Calculated properties

1. ZrAsP (Pmma): r2SCAN cell volume per atom 17.9 Å³ per atom